Simulation summary

| Compound | Space group | System | Theory | Result |
|---|---|---|---|---|
| Nb2AlC MAX phase | P63/mmc | (10-10) surface, 10.8 Å film | GGA-PBE | mean distance to the nearest neighbour 2.316 Å; distance between the film's outermost nuclei 9.439 Å; shortest distance between two atoms 2.124 Å |
| FeCo3 | Pmmm | (110) surface, t_film = 8.0 Å | GGA-PBEsol | mean distance to the nearest neighbour 2.412 Å; distance between the film's outermost nuclei 6.146 Å; shortest distance between two atoms 2.390 Å |
| AlB2P2Sb | P3m1 | (11-20) surface, t_film = 5.4 Å | GGA-PBE | mean distance to the nearest neighbour 2.031 Å; distance between the film's outermost nuclei 4.429 Å; shortest distance between two atoms 1.756 Å |
| In | - | film with its surfaces parallel to the (111) planes, ~9 Å thick, outermost In replaced by Ta | GGA-PBEsol | mean distance to the nearest neighbour 2.866 Å; height between the outermost atoms 6.636 Å; distance from a replaced site to the nearest atom of the rest of the film 2.762 Å |
| InGa2P2As | Imm2 | (010) surface, t_film = 8.0 Å | GGA-PBEsol | mean distance to the nearest neighbour 2.402 Å; distance between the film's outermost nuclei 6.607 Å; shortest distance between two atoms 2.332 Å |
| Sn2SSe3 | P2_1/m | 2D sheet, 3 ML | r²SCAN+D3(BJ) | mean distance to the nearest neighbour 2.648 Å; height between the outermost atoms 15.58 Å; mean spacing of the layers 6.197 Å |
| RuCoSi4 | C2/m | (110) surface, 7.1 Å film | GGA-PBEsol | mean distance to the nearest neighbour 2.285 Å; distance between the film's outermost nuclei 6.282 Å; shortest distance between two atoms 2.198 Å |
| HfMoAs4 | Cm | (010) surface, t_film = 10.1 Å | GGA-PBEsol | mean distance to the nearest neighbour 2.551 Å; distance between the film's outermost nuclei 8.626 Å; shortest distance between two atoms 2.448 Å |
| K2PbPCl | Cmmm | (100) surface, t_film = 13.1 Å | r²SCAN | mean distance to the nearest neighbour 2.996 Å; distance between the film's outermost nuclei 11.94 Å; shortest distance between two atoms 2.592 Å |
| HfO2 | P42/nmc | (100) surface, 14.1 Å film | LDA | mean distance to the nearest neighbour 2.015 Å; distance between the film's outermost nuclei 12.92 Å; shortest distance between two atoms 1.981 Å |
| Y2O3 | R-3c | (0001) surface, t_film = 7.5 Å | GGA-PBEsol | mean distance to the nearest neighbour 2.145 Å; distance between the film's outermost nuclei 5.731 Å; shortest distance between two atoms 2.059 Å |
| CdSnAs2 | R-3m | (11-20) surface, 4.0 Å film | GGA-PBEsol | mean distance to the nearest neighbour 2.521 Å; distance between the film's outermost nuclei 3.408 Å; shortest distance between two atoms 2.483 Å |
| MnP-type PdGe | Pnma | (010) surface, 7.2 Å film | GGA-PBEsol | mean distance to the nearest neighbour 2.454 Å; distance between the film's outermost nuclei 5.265 Å; shortest distance between two atoms 2.433 Å |
| VOCl | Pmmn | 2D sheet, 2 ML | PBE+D3(BJ) | mean distance to the nearest neighbour 2.081 Å; height between the outermost atoms 13.06 Å; mean spacing of the layers 7.864 Å |
| Zn2SnO4 | Pbam | (010) surface, t_film = 14.6 Å | r²SCAN | mean distance to the nearest neighbour 1.943 Å; distance between the film's outermost nuclei 12.25 Å; shortest distance between two atoms 1.874 Å |
| Zr3Al | Pm-3m | (111) surface, t_film = 7.5 Å | GGA-PBEsol | mean distance to the nearest neighbour 2.976 Å; distance between the film's outermost nuclei 4.989 Å; shortest distance between two atoms 2.943 Å |